At the LDA level, AlAs4BGa2 (#111) shows an electron band mass of 0.24 mₑ.
At the r²SCAN level, As2Au3Cu3 (#69) shows an electron band mass of 0.13 mₑ.
At the mBEEF level, AlCdInS4 (#82) shows an electron band mass of 0.34 mₑ.
At the LDA level, AgH4MoNO4 (#82) shows an electron band mass of 0.89 mₑ.
At the GLLB-SC level, Cd3PbSSe3 (#25) shows an electron band mass of 0.46 mₑ.
According to AK13, AsO8SbV2 (#3) has an electron band mass of 1.53 mₑ.
At the r2SCAN+D3(BJ) level, HgIn2SeTe3 (#8) shows an electron band mass of 0.11 mₑ.
At the TASK level, Ba2IP (#164) shows an electron band mass of 0.60 mₑ.
According to PBEsol, Hg2O7V2 (#12) has an electron band mass of 1.15 mₑ.
At the PBEsol level, AsGa6P3Sb2 (#8) (remark: doubtful: the gap is so narrow that the bands may be inverted) shows an electron band mass of 0.22 mₑ.
According to LDA, AlGaS3 (#9) has an electron band mass of 0.30 mₑ.
According to HSEsol+SOC, CaFS (#12) has an electron band mass of 1.21 mₑ.
According to HLE17, GaAl2As2Bi (I-4m2) has an electron band mass of 0.03 mₑ.
According to mTASK, CdHg4Mg2Se7 (#160) has an electron band mass of 0.09 mₑ.
According to PBEsol+U, CdGaNaO4Zn (#82) has an electron band mass of 0.22 mₑ.
At the PBEsol level, Al2B3Ga2P7 (#119) (remark: doubtful) shows an electron band mass of 0.65 mₑ.
At the r²SCAN level, NaBaP (P-62m) shows an electron band mass of 0.39 mₑ.
At the r²SCAN level, CdMgTe4Zn2 (#160) shows an electron band mass of 0.12 mₑ.
At the TASK level, InGa3Al2N6 (Pmm2) shows an electron band mass of 0.24 mₑ.
At the PBEsol level, CdPb3Se2Te2 (#160) shows an electron band mass of 0.17 mₑ.
At the r²SCAN level, CsSbZn (#194) (remark: doubtful) shows an electron band mass of 0.07 mₑ.
At the AK13 level, AsMgPSi (#24) shows an electron band mass of 0.51 mₑ.
At the PBEsol level, ordered Ge0.5Si0.5S2 (#82) shows an electron band mass of 0.80 mₑ.
At the rVV10 level, ordered MoSe1.25Te0.75 (#156) shows an electron band mass of 0.75 mₑ.